Simulation summary

HSE06 on r2SCAN geometries gives an O atom (neighbours Ga at 1.91 Å (which has 4 O), Ga at 1.97 Å (4 O), Ga at 2.10 Å (4 O); 1.66 Å from the defect) at an O vacancy (charge +1; the missing O was bonded to 3 Ga; nearest metals Ga at 1.8 Å, Ga at 1.8 Å, Ga at 2.0 Å, Ga at 3.3 Å and Ga at 3.5 Å) in amorphous In-Ga oxide (In:Ga = 1:5) (remark: a learned potential made the glass; this form is never the stable one in HSE06) a s-like net spin within the atom's PAW radius of 0.011 electrons and a spin-up minus spin-down p occupancy of the atom's PAW sphere of 0.044 electrons.
HSE06 on r2SCAN geometries gives a Ga atom (neighbours O at 1.81, 1.87, 1.97 and 2.17 Å; nearest metal Ga at 2.98 Å; 1.86 Å from the defect) at an O vacancy (charge +1; the missing O was bonded to 3 Ga; nearest metals Ga at 1.7 Å, Ga at 1.9 Å, Ga at 2.5 Å, Ga at 3.0 Å and Ga at 3.5 Å) in glassy Ga₂O₃ (remark: a learned potential made the glass; this form is never the stable one in HSE06) a s-like net spin within the atom's PAW radius of 0.034 electrons, a spin-up minus spin-down p occupancy of the atom's PAW sphere of 0.061 electrons and a d spin density integrated over the atom's PAW sphere of 0.014 electrons.
LAK on r2SCAN geometries gives an In atom (neighbours O at 2.08, 2.13, 2.13, 2.17, 2.34 and 2.50 Å; nearest metal Ga at 2.88 Å; 5.6 Å from the defect) at an O vacancy (charge +1; the missing O was bonded to 1 In, 1 Ga and 1 Zn; nearest metals In at 2.1 Å, Zn at 2.2 Å, Ga at 2.5 Å, Zn at 3.4 Å and Zn at 3.5 Å) in amorphous In-Ga-Zn oxide (In:Ga:Zn = 2:1:2) (remark: a learned potential made the glass; it may ionize in a larger cell; this form is never the stable one in HSE06) a s-like net spin within the atom's PAW radius of 0.003 electrons, a spin-up minus spin-down p occupancy of the atom's PAW sphere of 0.002 electrons and a d spin density integrated over the atom's PAW sphere of 0.001 electrons.
r2SCAN meta-GGA predicts that a Zn atom (neighbours O at 1.89, 1.94 and 2.03 Å; nearest metal Zn at 2.83 Å; 1.94 Å from the defect) at an O vacancy (charge +1; the missing O was bonded to 1 Ga and 2 Zn; nearest metals Ga at 1.8 Å, Zn at 1.9 Å, Zn at 2.0 Å, Zn at 3.2 Å and Ga at 3.2 Å) in amorphous gallium zinc oxide with an atomic Ga:Zn ratio of 1:5 (remark: a learned potential made the glass; this form is never the stable one in HSE06) has a s-like net spin within the atom's PAW radius of 0.027 electrons, a spin-up minus spin-down p occupancy of the atom's PAW sphere of 0.033 electrons and a d spin density integrated over the atom's PAW sphere of 0.009 electrons.
HSE06 on r2SCAN geometries gives an O atom (neighbours Ga at 1.83 Å (which has 4 O), In at 2.20 Å (5 O), In at 2.26 Å (7 O), In at 2.41 Å (5 O); 3.68 Å from the defect) at an O vacancy holding one H (charge 0; as H on metal; the missing O was bonded to 1 In, 1 Ga and 2 Zn; nearest metals Zn at 1.7 Å, In at 2.1 Å, Ga at 2.3 Å, Zn at 2.4 Å and In at 3.4 Å) in melt-quenched amorphous InGaZnO₄ (quench rate 270 K/ps) (remark: a learned potential made the glass; it may ionize in a larger cell; this form is never the stable one in HSE06) a s-like net spin within the atom's PAW radius of 0.008 electrons and a spin-up minus spin-down p occupancy of the atom's PAW sphere of 0.047 electrons.
HSE06 on r2SCAN geometries gives an In atom (neighbours O at 2.08, 2.14, 2.21, 2.23, 2.26 and 2.35 Å; nearest metal Zn at 3.11 Å; 5.01 Å from the defect) at an O vacancy holding one H (charge 0; as H on metal; the missing O was bonded to 4 In; nearest metals In at 2.1 Å, In at 2.1 Å, In at 2.6 Å, In at 2.6 Å and In at 2.9 Å) in non-crystalline In–Ga–Zn oxide with [In]:[Ga]:[Zn] = 3:1:1 (remark: a learned potential made the glass; it may ionize in a larger cell; this form is never the stable one in HSE06) a s-like net spin within the atom's PAW radius of 0.005 electrons, a spin-up minus spin-down p occupancy of the atom's PAW sphere of 0.002 electrons and a d spin density integrated over the atom's PAW sphere of 0.000 electrons.
LAK on r2SCAN geometries predicts that an O atom (neighbours Zn at 1.96 Å (which has 4 O), Zn at 1.99 Å (4 O), Zn at 2.04 Å (4 O), Zn at 2.07 Å (4 O); 2.34 Å from the defect) at interstitial H (charge 0; as H on metal; nearest metals Zn at 1.7 Å, Zn at 2.0 Å, Zn at 2.5 Å, In at 2.6 Å and Zn at 3.0 Å) in non-crystalline In–Ga–Zn oxide with [In]:[Ga]:[Zn] = 5:1:6 (remark: a learned potential made the glass; the structure isn't a minimum in HSE06; this form is never the stable one in HSE06) has a s-like net spin within the atom's PAW radius of 0.006 electrons and a spin-up minus spin-down p occupancy of the atom's PAW sphere of 0.176 electrons.
r2SCAN meta-GGA gives an O atom (neighbours Zn at 1.88 Å (which has 3 O), Zn at 1.96 Å (4 O), Zn at 2.03 Å (4 O), Zn at 2.08 Å (4 O); 2.53 Å from the defect) with the most spin in its sphere at interstitial H (charge 0; as H on metal; nearest metals Zn at 1.7 Å, Zn at 1.7 Å, Zn at 2.8 Å, Zn at 3.0 Å and Zn at 3.1 Å) in amorphous In-Ga-Zn oxide (In:Ga:Zn = 1:3:6) (remark: a learned potential made the glass; the structure isn't a minimum in HSE06; this form is never the stable one in HSE06) a s-like net spin within the atom's PAW radius of 0.004 electrons and a spin-up minus spin-down p occupancy of the atom's PAW sphere of 0.229 electrons.